Calculated properties

Al–vacancy complex in HfO2 with the vacancy on an adjacent fourfold site at Δμ(O) = −3 eV was studied in VASP (PBEsol, Makov-Payne), where its relaxation energy of the first electron equals 1.21 eV and its optical depth of the first electron equals 2.31 eV.

Within our DFT code (r²SCAN, Freysoldt), fourfold O beside Ti and Mg in Y2O3 at Δμ(O) = −2 eV is found to have a relaxation energy of the first electron of 0.987 eV and an optical depth of the first electron of 1.97 eV.